monoclinic TiGeO$_{4}$(100) surface in C2/m, No. 12 (4.7 Å film) was studied in MACE-MPA-0 (machine-learned potential), where its surface energy γ equals 1.09 J m-2.